- Sc2CrN3 [I4/mmm]: HSE06 (remark: not the ground state) elastic constant C44 175.8 GPa, largest spin moment on one atom 2.658 μB, Poisson's ratio (Hill average) 0.187, longitudinal speed of sound in a polycrystal 9.844 km/s, transverse speed of sound in a polycrystal 6.109 km/s, elastic Debye temperature 914.4 K
- CaY2SnC [P4/mmm]: PET-MAD-S 1.6 (machine-learned potential) elastic constant C44 56.68 GPa, Poisson's ratio (Hill average) 0.166, longitudinal speed of sound in a polycrystal 5.741 km/s, transverse speed of sound in a polycrystal 3.634 km/s, elastic Debye temperature 414.4 K
- Sc4B2SbTe [P-6m2]: SevenNet-0 (machine-learned potential) elastic constant C44 35.17 GPa, Poisson's ratio (Hill average) 0.336, longitudinal speed of sound in a polycrystal 4.671 km/s, transverse speed of sound in a polycrystal 2.322 km/s, elastic Debye temperature 287.4 K
- Ir3P3I5Cl [P31m]: rVV10 elastic constant C44 8.14 GPa, highest zone-centre vibration of the computed cell 432.3 cm⁻¹, Poisson's ratio (Hill average) 0.314
- ZrTi2W [P4/mmm]: PET-OMat-S (machine-learned potential) elastic constant C44 23.78 GPa, Poisson's ratio (Hill average) 0.379, longitudinal speed of sound in a polycrystal 4.186 km/s, transverse speed of sound in a polycrystal 1.848 km/s, elastic Debye temperature 235.7 K
- Cs3SeO4H [P-43m]: AM05 elastic constant C44 9.62 GPa, Poisson's ratio (Hill average) 0.267, longitudinal speed of sound in a polycrystal 2.753 km/s, transverse speed of sound in a polycrystal 1.553 km/s, elastic Debye temperature 173.8 K
- TaTiWMo [P4mm]: PET-OMat-S (machine-learned potential) elastic constant C44 17.18 GPa, Poisson's ratio (Hill average) 0.430, longitudinal speed of sound in a polycrystal 4.269 km/s, transverse speed of sound in a polycrystal 1.499 km/s, elastic Debye temperature 199.3 K
- Mn2CdGe [I4mm]: PET-OMat-S (machine-learned potential) elastic constant C44 32.12 GPa, Poisson's ratio (Hill average) 0.161, longitudinal speed of sound in a polycrystal 3.313 km/s, transverse speed of sound in a polycrystal 2.106 km/s, elastic Debye temperature 274.0 K
- Cs2PbCl4Br2 [I4/mmm]: PET-MAD-S 1.6 (machine-learned potential) elastic constant C44 8.46 GPa, Poisson's ratio (Hill average) 0.274, longitudinal speed of sound in a polycrystal 2.196 km/s, transverse speed of sound in a polycrystal 1.226 km/s, elastic Debye temperature 125.1 K
- PdGa2 [Fm-3m]: r2SCAN elastic constant C44 20.50 GPa, Poisson's ratio (Hill average) 0.430, longitudinal speed of sound in a polycrystal 4.113 km/s, transverse speed of sound in a polycrystal 1.444 km/s, elastic Debye temperature 189.0 K
- Ba2RuH6 [Fm-3m]: PBEsol elastic constant C44 17.18 GPa, Poisson's ratio (Hill average) 0.297, longitudinal speed of sound in a polycrystal 3.797 km/s, transverse speed of sound in a polycrystal 2.039 km/s, elastic Debye temperature 282.3 K
- WHfNbO6 [P312]: PET-OMat-S (machine-learned potential) elastic constant C44 95.96 GPa, Poisson's ratio (Hill average) 0.306, longitudinal speed of sound in a polycrystal 5.992 km/s, transverse speed of sound in a polycrystal 3.166 km/s, elastic Debye temperature 453.4 K
- PtPdAgSb [F-43m]: PBEsol elastic constant C44 50.98 GPa, Poisson's ratio (Hill average) 0.438
- Cd2HgSeTe2 [P3m1]: PBEsol elastic constant C44 12.01 GPa, Poisson's ratio (Hill average) 0.358, longitudinal speed of sound in a polycrystal 3.093 km/s, transverse speed of sound in a polycrystal 1.453 km/s, elastic Debye temperature 152.9 K
- MgLuCuP2 [P3m1]: PBEsol elastic constant C44 47.43 GPa, Poisson's ratio (Hill average) 0.231, longitudinal speed of sound in a polycrystal 4.697 km/s, transverse speed of sound in a polycrystal 2.779 km/s, elastic Debye temperature 350.7 K
- TaMoSi2As2 [P4mm]: PET-OMAD-S (machine-learned potential) elastic constant C44 93.60 GPa, Poisson's ratio (Hill average) 0.275, longitudinal speed of sound in a polycrystal 5.639 km/s, transverse speed of sound in a polycrystal 3.141 km/s, elastic Debye temperature 418.2 K
- Sc5AuS8 [F-43m]: PBEsol elastic constant C44 26.09 GPa, Poisson's ratio (Hill average) 0.385, longitudinal speed of sound in a polycrystal 5.398 km/s, transverse speed of sound in a polycrystal 2.333 km/s, elastic Debye temperature 283.5 K
- SrAgSCl [P4/nmm]: PET-OMAD-S (machine-learned potential) elastic constant C44 16.98 GPa, Poisson's ratio (Hill average) 0.337, longitudinal speed of sound in a polycrystal 3.718 km/s, transverse speed of sound in a polycrystal 1.843 km/s, elastic Debye temperature 220.1 K
- MgScTi [P3m1]: PET-MAD-S 1.6 (machine-learned potential) elastic constant C44 20.29 GPa, Poisson's ratio (Hill average) 0.335, longitudinal speed of sound in a polycrystal 5.171 km/s, transverse speed of sound in a polycrystal 2.578 km/s, elastic Debye temperature 309.9 K
- SrNiZnGe2 [I4mm]: MACE-MPA-0 (machine-learned potential) elastic constant C44 38.81 GPa, Poisson's ratio (Hill average) 0.282, longitudinal speed of sound in a polycrystal 4.334 km/s, transverse speed of sound in a polycrystal 2.388 km/s, elastic Debye temperature 294.7 K
- Ag4RhNi [I422]: PBEsol elastic constant C44 35.81 GPa, largest spin moment on one atom 0.577 μB, Drude plasma energy (mean over directions) 5.042 eV, Drude plasma energy (in the basal plane) 4.431 eV, Drude plasma energy (along c) 6.082 eV, resistivity times mean free path, ρλ (mean over directions) 10.86 10⁻¹⁶ Ω m²
- Li2BeSnS4 [I-4]: MACE-MPA-0 (machine-learned potential) elastic constant C44 35.37 GPa, Poisson's ratio (Hill average) 0.280, longitudinal speed of sound in a polycrystal 5.100 km/s, transverse speed of sound in a polycrystal 2.818 km/s, elastic Debye temperature 344.8 K
- Na3CdH5 [I4/mcm]: MACE-MPA-0 (machine-learned potential) elastic constant C44 10.00 GPa, Poisson's ratio (Hill average) 0.302, longitudinal speed of sound in a polycrystal 3.794 km/s, transverse speed of sound in a polycrystal 2.021 km/s, elastic Debye temperature 276.4 K
- Ca3ZnAl3In2 [P-62m]: SevenNet-0 (machine-learned potential) elastic constant C44 22.45 GPa, Poisson's ratio (Hill average) 0.320, longitudinal speed of sound in a polycrystal 4.278 km/s, transverse speed of sound in a polycrystal 2.199 km/s, elastic Debye temperature 255.8 K
- Ga4Al3P7 [R3m]: PET-OMAD-S (machine-learned potential) elastic constant C44 38.50 GPa, Poisson's ratio (Hill average) 0.269, Vickers hardness (empirical estimate) 6.641 GPa, longitudinal speed of sound in a polycrystal 6.416 km/s, transverse speed of sound in a polycrystal 3.609 km/s, elastic Debye temperature 438.6 K
- K2NaZnF6 [I4/m]: r2SCAN (remark: doubtful) elastic constant C44 19.14 GPa, Poisson's ratio (Hill average) 0.302, longitudinal speed of sound in a polycrystal 4.935 km/s, transverse speed of sound in a polycrystal 2.629 km/s, elastic Debye temperature 362.3 K
- ScZnNiIn [F-43m]: PBEsol elastic constant C44 70.57 GPa, Drude plasma energy (mean over directions) 4.230 eV, resistivity times mean free path, ρλ (mean over directions) 13.79 10⁻¹⁶ Ω m², Poisson's ratio (Hill average) 0.329, longitudinal speed of sound in a polycrystal 4.740 km/s, transverse speed of sound in a polycrystal 2.392 km/s
- SnGeSi4 [P3m1]: PBEsol elastic constant C44 43.43 GPa, Poisson's ratio (Hill average) 0.243, Vickers hardness (empirical estimate) 7.044 GPa, longitudinal speed of sound in a polycrystal 6.085 km/s, transverse speed of sound in a polycrystal 3.545 km/s, elastic Debye temperature 413.8 K
- TiNb2Mo2N5 [P3m1]: PET-OMAD-S (machine-learned potential) elastic constant C44 166.2 GPa, Poisson's ratio (Hill average) 0.259, longitudinal speed of sound in a polycrystal 8.102 km/s, transverse speed of sound in a polycrystal 4.623 km/s, elastic Debye temperature 707.6 K
- AgCuMgSiSe4 [I-4]: PET-OMat-S (machine-learned potential) elastic constant C44 26.03 GPa, Poisson's ratio (Hill average) 0.340, longitudinal speed of sound in a polycrystal 4.162 km/s, transverse speed of sound in a polycrystal 2.050 km/s, elastic Debye temperature 237.3 K
- Li9NTe3 [Pm-3m]: PBEsol elastic constant C44 31.15 GPa, Poisson's ratio (Hill average) 0.198, longitudinal speed of sound in a polycrystal 4.591 km/s, transverse speed of sound in a polycrystal 2.816 km/s, elastic Debye temperature 360.9 K
- RbMgH2F [P4/mmm]: PET-MAD-S 1.6 (machine-learned potential) elastic constant C44 47.22 GPa, Poisson's ratio (Hill average) 0.163, longitudinal speed of sound in a polycrystal 5.499 km/s, transverse speed of sound in a polycrystal 3.490 km/s, elastic Debye temperature 479.1 K